Computed values

formula; space group; case; theory; remark; result
V3O5; P2/c; (001) surface, ending in 2 O over 2 O and 2 V, from the bulk band edges; r2SCAN+U; -; ionization energy 5.56 eV
hexagonal-diamond Ge; -; C on a lattice site, at the chemical potential limit most favorable to the defect; r2SCAN with HSE06 band edges; -; formation energy (EF = Eg/2) 2.46 eV
Sr₆FeIr₂O₁₂(100); C2/m; terminated by half a plane of Fe, with Sr beneath; r²SCAN; -; E_vac − EF 3.17 eV
Si5O(PO4)6; R-3; self-trapped hole; r²SCAN; -; "EST 0.84 eV; energy level above the valence band maximum 2.64 eV; structural distortion energy ΔE_dist 1.80 eV"
Ca₄GeN₄; P2₁/c; Li-for-Ca substitution, atomic position 4e: 0.42, 0.24, 0.46; HSE; further charges may be stable; "(3+/−) charge transition level above the VBM 0.72 eV; (3+/−) charge transition level below the CBM 1.73 eV"
BaAl(BO₃)F₂; P6̄2c; Si-for-B substitution; r2SCAN with HSE06 band edges; -; "E_ZPL (hole capture, initial charge -1) 5.83 eV; Franck-Condon shift dFC for capture of a hole by a center of charge -1 1.64 eV; ⟨ħω⟩ (h⁺ capture, initial q = -1) 70 meV; Huang–Rhys factor S (lower bound, hole capture, q = -1) 23.4; classical NMP hole-capture barrier (initial charge state -1) 2.68 eV; luminescence band maximum for radiative capture of a hole by the defect with charge -1 4.19 eV"
CuAl₀.₅B₀.₅Se₂; I4̄2d; statistically disordered mixed crystal; r²SCAN; -; "heat of mixing 25.3 meV atom⁻¹; enthalpic interaction parameter 0.405 eV per shared site; volumetric mass density 5.21 g/cm³; deviation from Vegard's law, (V − V_Vegard)/V_Vegard 0.0 %"
sinoite (Si₂ON₂); -; Mg-for-Si substitution, at the chemical potential limit most favorable to the defect; r2SCAN with HSE06 band edges; -; formation energy (EF = Eg/2) 3.15 eV
NbFe₆Al₅(001); Immm; Fe₂Al₂-terminated, with NbFe₂Al beneath; r²SCAN; -; "outward displacement of the outermost Al atoms relative to the slab centre 0.04 Å; outward displacement of the outermost Fe atoms relative to the slab centre 0.08 Å"
AgMg₂AlSe₄(101); I4̄2m; terminated by half a plane of Ag, with Se beneath; r2SCAN+rVV10; -; outward displacement of the outermost Ag atoms relative to the slab centre -1.04 Å
Cu6As4S9; P1; interstitial H; r2SCAN with HSE06 band edges; -; "(+/−) charge transition level above the VBM 0.37 eV; (+/−) charge transition level below the CBM 0.74 eV"
In₂HfF₆(0001); P3̄m1; In-terminated, with 3 F beneath, from the bulk band edges; r2SCAN+rVV10; -; ionization energy 4.23 eV
TbCrO₄(110); I4₁/amd; terminated by 2 O, with TbCr, pattern: 2 of 2 that end so beneath; r²SCAN; -; scalar surface stress ½ Tr f (positive if tensile) 1.4 N/m
HgZnS₂; Cm; H interstitial; HSE; -; "(+/0) charge transition level above the VBM 1.52 eV; (+/0) charge transition level below the CBM 0.00 eV"
Na₂PdO₂; Immm; Ca-for-Na substitution; HSE; further charges may be stable; "(+/0) charge transition level above the VBM 2.18 eV; (+/0) charge transition level below the CBM 0.93 eV"
SrTi(PO₄)₂(100); C2/c; terminated by half a plane of Sr, with O beneath; r²SCAN; -; "occupied surface-state energy relative to the VBM 0.15 eV; scalar surface stress ½ Tr f (positive if tensile) -1.1 N/m"
Mg₈Rh₂Pd(010); C2/m; Mg₈Rh₂Pd-terminated, with Mg₈Rh₂Pd beneath; r²SCAN; -; E_vac − EF 3.83 eV
MgHg2Se3; Imm2; Al on Mg's site, in the growth that favours it most; r2SCAN+rVV10 with HSE06 band edges; -; formation energy (EF = Eg/2) -0.49 eV
HoTaO₄; C2/c; native Ho interstitial; r2SCAN with HSE06 band edges; -; number of unpaired non-4f electrons (q = -3) 0.00
double perovskite Ba₂ScNbO₆(111); -; terminated by half a plane of Sc, with BaO₃ beneath, from the bulk band edges; r²SCAN; -; ionization energy 3.57 eV
4H-SiC; -; B-for-C substitution adjacent to a native C interstitial; HSE; -; "E_bind (Fermi energy at the conduction band edge, energy released on pairing) -0.17 eV; E_bind (neutral defects, energy released on pairing) 2.47 eV"
Na5VO5; Pbcm; (111) surface, ending in half a plane of Na4O2 over 2 Na; r²SCAN; -; "occupied surface-state energy relative to the VBM 0.28 eV; offset of the empty surface band minimum below the bulk CBM 0.15 eV; scalar surface stress ½ Tr f (positive if tensile) 0.0 N/m"
BaNiF₄(010); Cmc2₁; F-terminated, with F and Ba beneath, from the bulk band edges; HSE; -; ionization energy 8.25 eV
SrCu₄SbP₂(100); P4/mmm; SrCu₂Sb-terminated, with Cu₂P₂ beneath and, on the other side, Cu₂P₂-terminated, with SrCu₂Sb beneath; r²SCAN; -; "averaged surface energy E_surf 0.88 J m⁻²; directionally averaged mean tensile surface stress f 0.5 N/m"